Simulation summary

| Formula | System | Method | Remark | Energy relative to the monoclinic phase [meV per formula unit] |
|---|---|---|---|---|
| tetragonal polymorph of ZrO2 (P42/nmc) with 6.25% of its cation sites taken by Ba and 6.25% by Mo | unstressed, disorder represented by a single Zr28Ba2Mo2O64 quasirandom cell | r²SCAN | the same calculation in r2SCAN+rVV10 missed its lab check; the monoclinic phase is strongly distorted | -5.3 |